Computed values

* Hf3Rh2PdGaAl2(010) surface (Amm2), 18.6 Å thin film: r2SCAN+D3(BJ)-ATM+SOC work function Φ 4.23 eV